Task: estimate the HISS result for C6H4S4 (space group P2_1/c, no. 14) (4.5 GPa).
Answer: mean electron effective mass 0.98 m_e